Calculations on an O atom (bonded to 1 In, 2 Ga and 1 Zn; 3.65 Å from the defect) at an O vacancy holding one H (charge -1; as H on metal; the missing O was bonded to 1 In, 1 Ga and 2 Zn; nearest metals Ga at 1.7 Å, Zn at 2.0 Å, Zn at 2.4 Å, In at 3.1 Å and Ga at 3.2 Å) in InGaZnO₄ in the amorphous phase with LAK on r²SCAN geometries (remark: such values missed their lab check; a learned potential made the glass; it may ionize in a larger cell; metals trap two of the electrons, and in HSE06 such forms are almost never as stable as charge +1) yield a C_Q(¹⁷O) of -2.49 MHz. With PBE0-D3(BJ)/SMD//B3LYP-D4, we obtain for acetic acid-induced Si–O scission in Si(OH)₂F-OSi(OH)₃ (a cluster mimicking SiO₂) in aqueous medium (plus 3 explicit H2O, etchant conc. 1 M, proceeding associatively) (remark: this method missed its lab check; the change with temperature is unreliable) a decadic logarithm of the Eyring–Polanyi rate per bond in s⁻¹ at 80 °C with etchant at 1 mol dm⁻³ of -0.1. With r²SCAN+rVV10 with HSE06 band edges, we obtain for F on P's site in zinc-blende InP (F-43m) a minimum stable charge state of 0.00 e. With r²SCAN+rVV10, we obtain for WCl₅ on dehydrated amorphous SiO₂ with strained, exposed Si and 1.4 free OH/nm² (associative (non-dissociative) adsorption at 0.69 nm⁻²) (remark: one small patch, and a learned potential made the glass; the surface is metastable, as it has a lower form; at best metastable, as a reacted form is lower in r2SCAN+rVV10; a bond of the surface opens) a Bader net charge on the adsorbed molecule or its fragments of -0.26 e, a ΔE_vac on adsorption of 1.55 eV and an unsigned net spin moment of the adsorbate by Hirshfeld population analysis of 0.98 μB. Calculations on Si_{O} in LiNbO3-type lithium tantalate with HSE06 hybrid DFT (remark: a further charge may be stable) yield a max. stable charge state q of 6 e and a minimum stable charge state of -2 e. With HSE06 hybrid DFT, we obtain for Ti_{Si} in beta-silicon nitride (charge -1, spin 1/2, about Cs symmetry, nucleus: Si with 4 N at 1.73 to 1.74 Å, 4.58 Å from the atom with the most spin) a Voronoi spin population of the atom of 0.002 electrons, an integrated s spin density inside the atomic PAW sphere of 0.001 electrons and a p-projected spin magnetization within the atom's PAW sphere of 0.001 electrons. Calculations on amorphous indium zinc oxide (2:1 In:Zn) with one O replaced by N (former O site (4 × In, originally 2.05, 2.10, 2.20, 2.34 Å), EF at CB edge, vs. 1/2 N₂ and 1/2 O₂) with r2SCAN meta-GGA (remark: a learned potential made the glass; not checked against measurements, and a related check on crystals missed; one site in one model) yield an E_form, charge state +1 of 4.65 eV. With PBE0-D3(BJ)/SMD//B3LYP-D4, we obtain for HF₂⁻-induced splitting of In(OH)₂(H₂O)-NHIn(OH)₂(H₂O) (InN model cluster) at its In–N bond under aqueous conditions (with 3 extra explicit water molecules and 1 M etchant, route where the new group first attaches to the metal) (remark: this method missed its lab check; the change with temperature is unreliable; the metal has fewer neighbors than in many solids, so may react far more easily than its film; the metal may hold too few waters; ωB97M-V's barriers on metals are below measured ones; forms with a further bridge, which can be much lower, were left out) a decadic logarithm of the Eyring–Polanyi rate per bond in s⁻¹ at 80 °C with etchant at 1 mol dm⁻³ of 2.3. Calculations on Ru(acac)3 adsorbed on bare W(110) (coverage 0.67 per nm², intact) with r²SCAN+rVV10 (remark: partly dissociated, with a bond stretched by over 18%; at best metastable, as a reacted form is lower in r2SCAN+rVV10) yield a surface distortion energy of 0.78 eV, an energy cost of distorting the adsorbate from its free geometry to its adsorbed geometry of 9.32 eV, an interaction energy of adsorbate and substrate frozen in their adsorbed geometries of -16.70 eV and a nonlocal dispersion contribution to the adsorption energy of -1.94 eV. Calculations on gaseous Al(NHSi(NH2)3)(CH3CH(CH3)O)(CH3) with ωB97X-D3(BJ) yield a dipole moment of 4.54 D. Calculations on the gas-phase dissociation AsOI⁺ → AsO + I⁺ with ωB97M-V//ωB97X-D3(BJ) (remark: not checked against measurements) yield an energy of dissociation at 0 K of 2.95 eV. With HSE06 on r²SCAN geometries, we obtain for an O atom (bonded to 4 Zn; 2.76 Å from the defect) at an O vacancy holding two H (charge 0; as two H on metals; the missing O was bonded to 2 Ga and 1 Zn; nearest metals Zn at 1.9 Å, Ga at 1.9 Å, Ga at 2.1 Å, Ga at 3.0 Å and Ga at 3.1 Å) in a-InGaZnO (In:Ga:Zn = 1:1:4) (remark: such values missed their lab check; a learned potential made the glass; includes a lasting rearrangement of the glass) a C_Q(¹⁷O) of -2.02 MHz. Calculations on atomic Cl adsorbed on hydroxylated bixbyite In2O3(111), with 3.4 bridging OH per nm² (coverage of 0.56 × 10¹⁴ cm⁻²) with r²SCAN+rVV10 (remark: a self-trapped state could be lower; the gap nearly closes, so it's sensitive to the cell and method) yield a surface distortion energy of 0.87 eV, an interaction energy of adsorbate and substrate frozen in their adsorbed geometries of -2.43 eV, a nonlocal dispersion contribution to the adsorption energy of -0.18 eV, an adsorption-induced change in zero-point energy of 0.02 eV and a highest harmonic wavenumber of the adsorbate of 179 1/cm. Calculations on the etch step (*Si)2(*SiF)GeF + HF(g) → (*Si)2GeF2 + *SiHF (HF breaking the Ge-Si dimer bond; Ge in place of the reacting Si atom) on Si(100)-(2×1), with one F on each dimer atom (1.18 nm² cell) with HSE06-D3(BJ)//r²SCAN+rVV10 (remark: r2SCAN+rVV10 missed its lab check on barriers) yield an activation barrier relative to the adsorbed state of 1.65 eV, a transition-state energy relative to the separated reactants of 1.30 eV and an Ea,rev of 1.84 eV. Calculations on LaAu₂ (#191) (at the r2SCAN equilibrium geometry) with LAK + Boltzmann transport with a constant mean free path (remark: the same calculation in r2SCAN missed its lab check; the lattice has imaginary phonons at 295 K in one or more functionals) yield a 1/(e·abs(mean RH)) at 295 K of 8.28 ×10²² cm⁻³ and a Hall mobility μH at 295 K per nanometer of mean free path of 0.626 cm²/(V s). With r²SCAN+rVV10, we obtain for one Cr atom on free-standing monolayer h-BN with a four-atom hole (one N and its three neighbours) whose 6 rim atoms are replaced by O (at the transition state for passing through) an out-of-plane distance from the centre plane of the sheet of 0.00 Å, a Bader effective charge of Cr, positive for electron loss of 0.63 e, a Cr magnetic moment (Hirshfeld) of 5.01 μB, a net magnetic moment (spin) of 6 μB, a shortest Cr-O distance of 2.55 Å and a shortest Cr-B distance of 2.95 Å.